Computed values

Task: estimate the HSE06+D3 result for GeCl3 in R-3 (on the lattice of SiCl3).
Answer: calculated band gap 4.9 eV